formula & symmetry & system & functional & result \\
\hline
Cr4Ni & Fmmm & - & MEAM (force field) & volume 11.7 Å³/atom \\
YInSe3 & R3m & - & HSE06+D3(BJ) & calculated energy gap 1.53 eV \\
YPt₂Cu₂ & I4/mmm, No. 139 & - & MACE-MPA-0 (machine-learned potential) & bulk modulus B0 124 GPa \\
Ca₂LaCu₄Ga₂ & C2/m, No. 12 & V(Ga)×, relative to the pure elements, supercell of 27 atoms & PET-OMat-S (machine-learned potential) & E_f 1.89 eV \\